DFT results

compound  symmetry  system  functional  remark  result
CrPtGa  P3m1  -  hybrid DFT (HSE06)  doubtful: the cell is unstable against strain in DFT  bulk modulus 142 GPa
Al5BNP3As2  Pm  +2% (100) biaxial strain  DFT (PBEsol)  -  energy relative to the unstrained cell 7.601 meV/atom; mean in-plane stress, positive in tension 3.383 GPa
AuAgIn2  P3m1  P = 3 GPa  DFT (r2SCAN)  -  lattice constant a 3.137 Å; lattice constant c 9.551 Å; density 10.90 g/cm³; mean distance to the nearest neighbour 2.884 Å; shortest distance from In to its first shell of neighbours 2.904 Å; longest distance from In to its first shell of neighbours 3.301 Å
ScTiNi  Pnma  -  DFT (r2SCAN)  -  elastic Debye temperature 383.1 K